DFT results

Crystal; Space group; Method; Remark; Formation enthalpy [eV/atom]; measured
hexagonal Zr7V; P-6m2, No. 187; PET-OMat-S (machine-learned potential); -; 0.1; -
monoclinic In4PAs3; Cm, No. 8; PBE; -; -0.2; -
trigonal LaBiS3; P3m1, No. 156; PET-OMat-S (machine-learned potential); -; -1.2; -
hexagonal Ga2NP; P-6m2, No. 187; PBE+D3(BJ); -; 0.4; -
monoclinic ZrTi3Si3Ge; Pm, No. 6; PET-OMat-S (machine-learned potential); -; -0.7; -
rhombohedral Ti2CH; R-3m, No. 166; PBEsol; -; -0.8; -
orthorhombic KThCuS3; Cmcm, No. 63; r2SCAN; -; -1.7; -
LiBiO3; C2/c; PBE; -; -1.1; -
orthorhombic TiCoSi4; Amm2, No. 38; r2SCAN; -; -0.2; -
α-quartz silica; -; LDA; doubtful: it includes the strain energy of another functional's geometry; -3.2; formation enthalpy -910.94 kJ/mol (alpha quartz)
hexagonal CaZnGeAs2; P-6m2, No. 187; SevenNet-l3i5 (machine-learned potential); doubtful: it includes the strain energy of another functional's geometry; -0.4; -
trigonal MgCd2ZnSe4; P3m1, No. 156; rSCAN; doubtful: it includes the strain energy of another functional's geometry; -0.9; -